## wurtzite InP (P63mc)
the study of doping limits (r2SCAN, against HSE06's band edges) results
E_F − E_V at the p-type doping limit: -0.48 eV
n-type doping limit below the conduction band minimum: -0.85 eV

## Al28Ga16B4N48:Se at a strain of −1%
HSE (32% exact exchange) results
excess energy over the unstrained binary constituents: 181 meV per cation

## titanium contact to the (110) face of silicon through a spacer of ZnS 3 planes thick
DFT-PBEsol results
W_sep: 1.04 J m⁻²

## Ir6P (P4/mmm)
DFT-PBE results
total magnetic moment per atom: 0.00 μB per atom